r2SCAN+rVV10 gives the reaction Hf-N + NH3 → Hf-NH2 + H-N of one molecule with one Hf-N bond in amorphous Hf2Si2O5N2 (at one 2.06 Å bond picked for a low transition state, with the attacked Hf bonded to 3 O and 2 N, and the leaving N to 4 Hf at angles of 94°, 103° and 136° to the bond, with the molecule beside it, before it reacts) (remark: a learned potential made the glass) a distance of the departing nitrogen atom from the attacked hafnium atom of 2.07 angstrom, a distance of the molecule's nitrogen atom from the attacked hafnium atom of 2.29 angstrom, a N–H distance (N from the molecule, H the transferred atom) of 1.03 angstrom and a leaving N–transferred H separation of 2.94 angstrom.